Calculated properties

Ag2VO4 (01-15) (R-3m); DFT (r2SCAN); surface energy: 0.58 J/m2
CaAl4SiN6 (101) (P21); DFT (r2SCAN); surface energy: 1.77 J/m2
B5C2N5 (Cm); DFT (r2SCAN); calculated band gap: 2.18 eV
Ti8IrPt7Ge8 (Imm2); DFT (r2SCAN); elongation of the equilibrium shape: 1.04; flatness of the equilibrium shape: 1.02; share of the equilibrium shape on its main form of face: 23 %; mean surface energy of the equilibrium shape: 1.71 J/m²; formation energy of a 5 nm particle: -0.566 eV per atom; sphericity of the equilibrium shape: 0.96
InTaSe3 (Pnma); DFT (r2SCAN); density: 6.67 g/cm³; energy above competing phases: 116 meV/atom; cohesive energy: 4.31 eV/atom
Hf3Ta2Si3B (P63/mcm), (0001) surface; DFT (r2SCAN); surface energy: 2.65 J/m2
KCu3Ni3Ga(P2O7)4 (P1); r2SCAN+U; largest atomic moment: 1.73 μB; magnetisation: 0.02 T; lead of parallel spins over the best other order: -6.3 meV per magnetic atom
Sm2Te3O12 (P-3m1); DFT (r2SCAN); volume: 16.3 Å³/atom
MoO3 (P-62m), (10-10) surface; DFT (r2SCAN) (remark: may be polar); surface energy: 1.87 J/m2
ReGe2 (C2/m); DFT (LDA); density: 11.80 g/cm³; energy above competing phases: 12 meV/atom; states at Fermi level: 0.38 per eV per atom
Pd2Pt2Cu5Au11 (P4/mmm); DFT (r2SCAN); density: 16.49 g/cm³; energy above competing phases: 4 meV/atom; cohesive energy: 3.90 eV/atom; states at Fermi level: 0.34 per eV per atom
Hf3TaFe8 (P3m1), H in an interstitial position (H_i); DFT (r2SCAN) (remark: in a cell of 12 atoms); binding energy of one added H atom: -0.02 eV; volume that one added H atom takes up: 3.2 Å³